1. FeOCl-type zirconium nitride chloride: DFT-r2SCAN magnetization M 0.0 μB per atom
2. cubic Pd2GaSi (Fm-3m): DFT-r2SCAN magnetization M 0.0 μB per atom